{"formula": "InGaN2", "sg": "P3m1", "xc": "PET-OMat-S+D3(BJ) (machine-learned potential)", "E_form [eV atom⁻¹]": -0.26}